Calculated properties

ZrSnC2 [P3m1]
functional: r²SCAN
remark: doubtful
conduction-band effective mass: 0.50 m_0

La2In2O2Se3S [Pmc2_1]
functional: HISS
conduction-band effective mass: 0.38 m_0

Ga2GeTe [I-42d]
functional: r²SCAN
conduction-band effective mass: 0.04 m_0

La5Lu3O12 [Pm]
functional: r²SCAN
conduction-band effective mass: 0.82 m_0

CsTaOBrCl3 [P1]
functional: GGA-PBEsol
remark: doubtful
conduction-band effective mass: 2.11 m_0

Ba2TlVO6 [I4/m]
functional: rVV10
conduction-band effective mass: 0.32 m_0

TeAsI [P3m1]
functional: DFT-LDA
conduction-band effective mass: 0.57 m_0

Hf3SnS8 [P2]
functional: TPSS
conduction-band effective mass: 0.60 m_0

RbScZnBr6 [P312]
functional: GGA-PBEsol
remark: doubtful
conduction-band effective mass: 1.05 m_0

ordered Cs0.25Rb0.75Br2 [Cm]
functional: GGA-PBEsol
remark: doubtful
conduction-band effective mass: 0.64 m_0

Tl2ZnF4 [I4/mmm]
functional: GGA-PBEsol
conduction-band effective mass: 0.46 m_0

AuGaSe2 [P4_2/m]
functional: DFT-LDA
conduction-band effective mass: 0.54 m_0

Ag2ZnTiTe4 [I-4]
functional: r²SCAN
conduction-band effective mass: 0.65 m_0

Li2ThSnSe4 [P2/m]
functional: GGA-PBEsol
conduction-band effective mass: 0.68 m_0

KTlGeCl5Br [Imm2]
functional: GGA-PBEsol
conduction-band effective mass: 0.40 m_0

Sr3Cu2Mg2P4 [P-3m1]
functional: HSE
conduction-band effective mass: 0.67 m_0

Ga2B4As3Sb3 [P3m1]
functional: HSE
conduction-band effective mass: 0.19 m_0

CsScCdBr6 [P312]
functional: r²SCAN
remark: doubtful
conduction-band effective mass: 1.51 m_0

AlGaSSe2 [R3m]
functional: r²SCAN+D3(BJ)
conduction-band effective mass: 0.36 m_0

ordered PbZnS1.5Te0.5 [P3m1]
functional: r²SCAN
conduction-band effective mass: 0.51 m_0

KNaTeBr6 [P312]
functional: MGGAC
remark: doubtful
conduction-band effective mass: 1.77 m_0

Sr4SnTe5 [I4/mmm]
functional: GGA-PBEsol
conduction-band effective mass: 0.15 m_0

Hg3GeS4 [P1]
functional: rVV10
conduction-band effective mass: 0.41 m_0

ScZn2SbS6 [R3]
functional: DFT-LDA
conduction-band effective mass: 0.53 m_0

Li2YAlO4 [I-42m]
functional: r²SCAN
conduction-band effective mass: 1.87 m_0

ordered AgBa0.5Sr0.5Sb [P-4m2]
functional: SCAN+rVV10
conduction-band effective mass: 0.08 m_0

Be2CdZn2Te5 [I-4m2]
functional: HSEsol
conduction-band effective mass: 0.26 m_0

ordered W0.5Mo0.5S1.75Se0.25 [P3m1]
functional: HSE06+D3(BJ)
conduction-band effective mass: 0.50 m_0

CsMgBeCl5 [P1]
functional: HSE
conduction-band effective mass: 0.45 m_0

Mg2Al2O5 [Ima2]
functional: GGA-PBEsol
conduction-band effective mass: 0.36 m_0

CsRbHgTe [F-43m]
functional: SCAN
conduction-band effective mass: 0.35 m_0

Pb6S5Te [C2/m]
functional: GGA-PBEsol
remark: doubtful: the gap is so narrow that the bands may be inverted
conduction-band effective mass: 0.12 m_0